Simulation summary

The (001) face of monoclinic Hf₁₀CuC₈S₄ (space group P2/m) was studied in r2SCAN meta-GGA, where its surface energy σ equals 0.45 J m⁻².